Simulation summary

compound; space group; system; theory; result
BaSr3Mg2As4; Cm; +0.75% uniaxial strain along [001]; r²SCAN; "maximum distance from Ba to its first-shell neighbors 3.458 angstrom; mean strain normal to the load axis -0.229 %"
LuY3Ba4O10; Cm, #8; -2% (010) biaxial strain; r²SCAN; "maximum distance from Ba to its first-shell neighbors 2.938 angstrom; strain along the (010) plane normal 1.992 %"